Calculated properties

| formula | space group | system | functional | remark | result |
|---|---|---|---|---|---|
| AlSc | Pm3̄m | niobium atom occupying a scandium lattice site, chemical-potential range limited by precipitation of the pure elements or by vacancies forming spontaneously, without other compounds as competing phases | RPBE on r2SCAN geometries | not checked against measurements | solution energy (Sc-rich, Nb from bulk Nb) 1.03 eV; solution energy (Al-rich, Nb from bulk Nb) 0.17 eV |
| bare rutile TiO2(110) | - | ordered monolayer of the alcohol C12H26O (R-OH → RO* + H*, R = dodecyl, H* on a surface anion) | optB88-vdW on rev-vdW-DF2 geometries | not checked against measurements; sensitive to the slab's thickness; a small difference, which magnifies errors; at one density or more, not every molecule is bonded to the surface; at one density or more, protons moved, so the layer isn't quite the equation's product | reaction energy per added molecule (on going from 3.49 to 5.23 per nm², negative if favourable) -1.8 eV |
| amorphous Ga-Zn oxide (Ga:Zn = 5:1) | - | O atom (neighbours Ga at 1.89 Å (which has 4 O), Ga at 1.90 Å (4 O), Ga at 1.96 Å (4 O)), defect-free, quenched sample 4, 1 eV broadening, energy scale calibrated to ZnO's measured peak | LAK with a full core hole on r2SCAN geometries | such values missed their lab check; a learned potential made the glass | onset of the O K-edge absorption (where the cross-section reaches 0.25 Mb) 532.88 eV; centroid of the O K-edge absorption (over 528 to 548 eV) 538.58 eV; peak energy of the O K-edge absorption (1st of 2 peaks) 534.3 eV; peak energy of the O K-edge absorption (2nd of 2 peaks) 539.8 eV |
| otherwise H-covered Ge(001)-2×1 | - | reaction F* + H* → HF(g) (recombinative desorption) at the two atoms of one dimer (Ge-F and Sn-H), 2.56 nm² cell | r2SCAN+rVV10 | not checked against measurements | reaction energy (to the separated products) 1.40 eV; reaction energy (to the adsorbed products, before desorption) 1.14 eV; desorption energy of the gaseous product 0.26 eV |
| reaction Ru(chd)(CO)3* → Ru(chd)(CO)2* + CO* on Al-terminated RuAl(100) precovered with 6.2 CH3 per nm² | - | 1.61 nm² cell, chd: 1,3-cyclohexadiene | harmonic transition-state theory on r2SCAN+rVV10//rev-vdW-DF2 | the same calculation in rev-vdW-DF2 missed its lab check on clean surfaces' barriers; may be too fast, as any rise to the separated fragments isn't counted | log10 of the forward rate constant in s⁻¹ (200 °C) -6.5; log10 of the forward rate constant in s⁻¹ (300 °C) -3.6; log10 of the forward rate constant in s⁻¹ (400 °C) -1.6; log10 of the reaction probability per collision from the gas (300 °C, if the layer doesn't block it) -14.8 |
| amorphous As2Se3 | - | reaction Se-Se + H2O → Se-OH + H-Se of one molecule with one Se-Se bond, at one 2.46 Å bond picked for a low transition state, with the attacked Se bonded to 1 As and 1 Se, and the leaving Se to 1 As and 1 Se at an angle of 80° to the bond | PBE0-D3(BJ) on r2SCAN+rVV10 geometries | not checked against measurements; a learned potential made the glass | energy of the molecule beside the bond before it reacts (relative to the free gas and the empty glass) -0.18 eV |
| amorphous In-Ga oxide (In:Ga = 1:5) | - | O atom (bonded to 3 Ga; to 1 In and 2 Ga without the defect; 3.83 Å from the defect) at an O vacancy holding one H (charge -1; as H on metal; the missing O was bonded to 1 In and 2 Ga; nearest metals In at 1.8 Å, Ga at 2.0 Å, Ga at 2.2 Å, Ga at 3.3 Å and Ga at 3.5 Å) | HSE06 on r2SCAN geometries | such values missed their lab check; a learned potential made the glass; metals trap two of the electrons, and in HSE06 such forms are almost never as stable as charge +1 | quadrupole coupling C_Q of ¹⁷O 5.67 MHz |
| amorphous In-Zn-O with In:Zn = 2:1 | - | O atom (bonded to 4 In at 2.08 to 2.29 Å), melt-quench model no. 3, without defects | HSE06 on r2SCAN geometries | such values missed their lab check; a learned potential made the glass | quadrupole coupling C_Q of ¹⁷O 2.85 MHz |
| H diffusion along the coincidence interface of Rh(111) with two sheets of graphene | - | surface cell ratio 13:16, relative rotation 13.9°, residual graphene strain -1.6% / -1.6% | r2SCAN+rVV10 | the same calculation in r2SCAN missed its lab check; an idealized interface | activation energy including any defect formation (along [-101]) 0.20 eV; activation energy including any defect formation (along [1-21]) 0.20 eV; activation energy in the easiest direction minus the bulk's -0.21 eV; activation energy in the easiest direction minus the bulk's, plus the segregation energy -0.99 eV |
| antipolar orthorhombic Pbca HfO₂ with a titanium cation fraction of 12.5% | - | εxx = εyy = -2% referred to the polar phase's (111) plane, this phase's own lowest-energy orientation, one SQS realization, Hf₂₈Ti₄O₆₄ | r2SCAN | not checked against measurements | shortest edge of the pseudocubic cell 4.936 Å; middle edge of the pseudocubic cell 4.999 Å; longest edge of the pseudocubic cell 5.172 Å |
| surface reaction SiH₃Cl* → SiH₂Cl* + H* on silicon-terminated CoSi₂(111) precovered with 1.3 iPr-amd/nm² | - | 1.49 nm² cell, iPr-amd: N,N'-diisopropylacetamidinate | harmonic transition-state theory on RPBE//rev-vdW-DF2 | DFT didn't follow the whole path | log10 of the backward rate constant in s⁻¹ (300 °C, per site at unit coverages) 1.7 |
| oxidation of the Ge–Se bond in the GeSe cluster model GeH₂(OH)-SeGeH₃ by H₂O₂ in aqueous solution | - | 3 further explicit waters, etchant at 1 mol/L, a second alternative to the lowest path found, multistep oxidation | ωB97M-V/C-PCM//B3LYP-D4 | this method missed its lab check; probably too high, as this functional overestimates saddles with a long O-O bond | Gibbs energy barrier at 25 °C (largest rise from the reactants or any minimum reached first) 150.1 kJ/mol |
| a rearranged form of bare β-Si3N4(0001), after adsorbing 9.3 HF per nm² | - | 1.50 nm² cell | r2SCAN+rVV10 | a rebuilt layer, which a real surface needn't reach; from a provisional projection | mean H-N ICOHP (added H bonded to 1 N) -8.86 eV; mean H-N bond order ICOBI (added H bonded to 1 N) 0.84 |
| amorphous In-Ga oxide (In:Ga = 2:1) | - | O atom (bonded to 4 In; 2.61 Å from the defect) at two interstitial H from a split H2 (charge 0; as one H on metal and a hydroxyl; the metals nearest to either H are In at 1.8 Å, Ga at 2.6 Å, In at 2.7 Å, In at 2.7 Å and In at 2.8 Å) | HSE06 on r2SCAN geometries | such values missed their lab check; a learned potential made the glass; the sign means little, as η is near 1 | quadrupole coupling C_Q of ¹⁷O -3.11 MHz |
| (001)-(2×1) surface of Si with a Ge surface layer one atom thick, clean away from the reaction site | - | reaction SiHCl2* → SiCl2* + H* (decomposition of an adsorbed fragment; the group's H moves to a surface Ge atom that is two bonds from its site) at the two atoms of one dimer (Ge-SiHCl2 and Ge-H), slab model with a 2.36 nm² lateral cell | transition-state theory on HSE06-D3(BJ)//r2SCAN+rVV10 | r2SCAN+rVV10 missed its lab check on barriers; a bare dimer is flat rather than buckled in some state; a lower path may exist; a spin crossing wasn't calculated; its electronic state is in doubt; the reference surface relaxed to a lower form | log10 of the rate constant of crossing the barrier in s⁻¹ (400 °C) 3.8; log10 of the rate constant of crossing the barrier in s⁻¹ (600 °C) 5.9; log10 of the rate constant of crossing the barrier in s⁻¹ (800 °C) 7.3; log10 of the rate constant of crossing the barrier in s⁻¹ (1000 °C) 8.3 |
| bare InP(110) | - | neutral Cd atom on In's site, slab model with a 1.47 nm² lateral cell | RPBE//r2SCAN+rVV10 | r2SCAN+rVV10 missed its lab check | segregation energy from the sixth atomic layer to the top atomic layer (negative if favourable) -0.18 eV; segregation energy from the sixth atomic layer to the second atomic layer (negative if favourable) 0.01 eV; segregation energy from the sixth atomic layer to the third atomic layer (negative if favourable) 0.01 eV; segregation energy from the sixth atomic layer to the fourth atomic layer (negative if favourable) 0.00 eV |
| V_O + N near the interface of a-Al₂O₃ on bixbyite In₂O₃(001) | - | site in bixbyite In₂O₃, depth 4.7 Å, origin at interface 1 | TASK | one site in one model; a metastable level in HSE06; the defect moves or rebonds away from this site; includes a wider rearrangement of the stack; the same calculation in HSE06 missed its lab check | transition level above valence band of bixbyite In2O3 (+4/+3) 0.12 eV |
| dissociation step *CHCHC → *CHC + *CH on O/Ir(211) with 5.5 O atoms per nm² already on the surface | - | slab area 1.09 × 10⁻¹⁴ cm² per cell | rev-vdW-DF2 | - | C-C distance in the transition state (breaking bond) 2.06 Å; magnitude of the transition state's imaginary frequency (rigid slab) 340 cm-1; net Bader charge on the adsorbate in the transition state -0.53 e; zero-point correction to the forward barrier -0.08 eV |
| (110) surface of ZnF₂ | - | reaction Zn* + 2 F* + 2 Hacnac(g) → Zn vacancy + Zn(acnac)2(g) + 2 HF(g) (acnac = 4-iminopent-2-en-2-olate) at a top Zn atom (originally bonded to 5 F), periodic surface cell, 1.65 nm² in area | rev-vdW-DF2//r2SCAN+rVV10 | r2SCAN+rVV10 missed its lab check on which materials etch | overall reaction energy per atom removed 2.40 eV |
| the gas-phase dissociative electron attachment e⁻ + Ti(NMe2)(OH)3 → Ti(OH)3 + NMe2⁻ | - | - | CCSD(T)//ωB97X-D3(BJ) | not checked against measurements | thermochemical threshold energy at 0 K 2.71 eV |
| amorphous phase of In-Ga-Zn-O with 3:2:1 cation stoichiometry | - | O atom (bonded to 3 In and 1 Ga at 1.91 to 2.23 Å), melt-quench model no. 4, without defects | HSE06 on r2SCAN geometries | such values missed their lab check; a learned potential made the glass; the sign means little, as η is near 1 | quadrupole coupling C_Q of ¹⁷O 2.00 MHz |
| hydroxylated m-HfO₂(1̄11) with 2.3 terminal and 2.3 bridging OH groups per nm² | - | band of the antisymmetric Hf-O stretch of OH bonded to two Hf (mixed with the Hf-F stretch of F bonded to Hf and W; one mode per cell) at the reacting site after the step O-H* + WF6 → O-WF5* + HF, computational cell 1.3 nm² in area | rev-vdW-DF2 | other bonds also changed, which the equation doesn't show; the product may have lower forms | mean length of the stretching bonds 2.151 Å |
| amorphous phase of In-Ga-Zn-O with 2:3:1 cation stoichiometry | - | O vacancy holding one H (charge 0; as H on metal; the missing O was bonded to 2 In and 2 Ga; nearest metals Ga at 2.0 Å, Ga at 2.0 Å, In at 2.5 Å, In at 2.5 Å and In at 3.5 Å) | r2SCAN | not checked against measurements; a learned potential made the glass; this form is never the stable one in HSE06 | standard deviation of the whole ESR pattern from In, Ga and H hyperfine splittings 128.7 mT; standard deviation of the whole ESR pattern from In, Ga and H hyperfine splittings (without the nucleus that adds most) 24.0 mT; participation ratio of the spin (as a share of a cell of about 170 atoms) 0.029 |
| reaction Hf(CH3O)(MeCp)2(CH3)* + H* → Hf(CH3O)(MeCp)(CH3)* + MeCpH* on Si-terminated HfSi(210) (axes b < c < a) | - | MeCpH: 1-methylcyclopentadiene | rev-vdW-DF2 | this method puts whole depositions too far uphill | reaction energy (each species adsorbed separately) -0.56 eV |